Calculated properties

Q: What does r²SCAN+rVV10 give for the tantalum tungsten molybdenum phosphide TaWMo2P4 (P3m1)?
A: The N(E) within ~0.2 eV of EF is 0.771 states/eV per atom.